First-principles data

1. In₅Ga₂AlN₈ (P3m1, trigonal), +3.38% [1-100]/[11-20] shear strain: MS1 theoretical E_gap 0.30 eV
2. B₄BiAsSb₂ (Amm2, orthorhombic), (001)-plane biaxial strain: +1.6%, cell clamped out of plane: evGW0@r2SCAN theoretical E_gap 0.95 eV
3. akimotoite (magnesium metasilicate): B3LYP theoretical E_gap 8.62 eV; vs measured: MgSiO3 (enstatite, Pbca): band gap 8.8 eV (300 K, normal-incidence specular reflectance)
4. Zn₂SSe (Cm, monoclinic), 44% unlike-species pairs, Cm ordering: AM05 theoretical E_gap 1.42 eV